First-principles data

* β-Si₃N₄(0001) with 6.0 OH/nm² and 6.0 NH/nm², reaction O-H* + HfCl4 → O-HfCl3* + HCl at a full inhibitor layer of bis(dimethylamino)dimethylsilane (bound by SiMe2(NMe2)2 + H* → SiC4H12N* + C2H7N; 2.0 per nm²), 1.50 nm² supercell, gas pressure 10 Pa: transition-state theory on r2SCAN+rVV10 (remark: not checked against measurements; the slab has a lower form; with estimated vibrations) log10 of the net turnover frequency in s⁻¹ at 150 °C, neglecting competing reactions -7.6, log10 of the net turnover frequency in s⁻¹ at 250 °C, neglecting competing reactions -6.4, log10 of the net turnover frequency in s⁻¹ at 350 °C, neglecting competing reactions -5.5
* amorphous SiO₂ with 4.1 OH per 100 Å² of surface, reaction O-H* + Ru(EtCp)(dmpd) → O-Ru(EtCp)* + Hdmpd (Ru(EtCp)(dmpd) = (2,4-dimethylpentadienyl)(ethylcyclopentadienyl)ruthenium) at a full inhibitor layer of bis(dimethylamino)dimethylsilane (bound by SiMe2(NMe2)2 + H* → SiC4H12N* + C2H7N; 2.1 per nm²), less one molecule per cell,, 1.45 nm² supercell, gas pressure 10 Pa: transition-state theory on HSE06-D3(BJ)//r2SCAN+rVV10 (remark: not checked against measurements; from a constrained structure, not a true saddle; one patch of a glass that a learned potential made; the reference layer relaxed to a lower form; the slab has a lower form; with estimated vibrations) log10 of the net turnover frequency in s⁻¹ at 150 °C, neglecting competing reactions -7.1, log10 of the net turnover frequency in s⁻¹ at 250 °C, neglecting competing reactions -5.0, log10 of the net turnover frequency in s⁻¹ at 350 °C, neglecting competing reactions -4.2